Computed values

crystal & symmetry & theory & remark & energy of mixing ΔE_mix (reference states: CsCl and RbCl, both in space group Fm-3m) [meV atom⁻¹] \\
\hline
CsRb3Cl4 & Pm-3m & hybrid DFT (HSE06) & doubtful: it includes the strain energy of another functional's geometry & 10.14 \\